Q: What does PBEsol on rescaled r²SCAN geometries give for cleavage along a (001) plane decorated with C interstitials in MoSi₂ (space group I4/mmm) (C11b-type structure, C coverage 2.44 nm⁻² (1 per 4 in-plane primitive cells), neutral supercell, cut across a 1.33 Å interplanar gap, both faces Si-terminated) (remark: not checked against measurements)?
A: The change in the relaxed work of separation per C atom (its segregation energy from the crystal to the new surface, negative if it embrittles) is -3.74 eV, the relative change in the relaxed work of separation (from the pure crystal's) is -27.9 % and the relaxed work of separation (both faces together) is 3.80 J/m².